Computed values

## initially unterminated α-Al2O3(0001) carrying O-to-2 F replacements at 7.3 per nm², recoil ejection of AlF from the surface, one trajectory at a recoil energy of 8.921 eV, collective outward-normal kick to AlF including bridging ligands, 2 Al-O, 3 Al-F and 1 F-Al surface bonds, Al 1.30 Å below the highest atom, 1.37 nm² cell, 0 K, departing species defined as the kicked atoms and any ligands hanging on them, excluding any that split off
r2SCAN molecular dynamics results
remark: may be off, as the trajectory didn't conserve energy well
Δz(t = 119.73 fs) of the outgoing fragment: 3.53 angstrom
Δz(t = 210.29 fs) of the outgoing fragment: 4.00 angstrom

## AlN(0001), with NH2 on three in four of the top Al atoms and NH3 on the rest, then modified (NH2 replaced by F: 1.0 per nm²), recoil ejection of AlF from the surface, kick along the outward normal to the group AlF as a whole, which has 3 Al-N bonds to the surface and whose Al lies 2.52 Å below the highest atom, 1.00 nm² cell at 0 K, one trajectory after a recoil of 15.69 eV, the departing fragment being the kicked atoms with any ligands that hung on them, less any that have broken away
r2SCAN molecular dynamics results
remark: may be off, as the trajectory didn't conserve energy well
Δz(t = 90.61 fs) of the outgoing fragment: 3.50 angstrom
Δz(t = 175.72 fs) of the outgoing fragment: 4.00 angstrom
Δz(t = 211.72 fs) of the outgoing fragment: 4.52 angstrom
Δz(t = 236.56 fs) of the outgoing fragment: 5.00 angstrom
Δz(t = 265.68 fs) of the outgoing fragment: 5.52 angstrom